1. bare C54-TiSi2(001), surface Ti atom (bonded to 8 Si, and to C of the adsorbate; 0.1 Å below the adsorbate-free surface's top heavy atom) beside reacted GaMe3 (split into C2H6Ga (on Si and Ti) and CH3 (on Si and Ti)), coverage 0.64 per nm²: r2SCAN+rVV10 (remark: the thin slab distorts; the surface is metastable, as it has a lower form; other products may be lower) shortest Ti–Si bond length 2.54 Å, maximum bond distance r_max(Ti–Si) 2.96 Å, r(Ti_surf–C_ads) 2.70 Å